Task: estimate the DFT-r2SCAN result for the fluorine impurity at a Σ13 (431)/[-111] symmetric tilt grain boundary in face-centered cubic copper (on Cu sites, solute coverage 3.07 atoms/nm²).
Answer: shortest fluorine-copper distance 2.05 Å, Bader charge on the fluorine solute -0.78 e and expansion normal to the boundary relative to the clean boundary -0.08 Å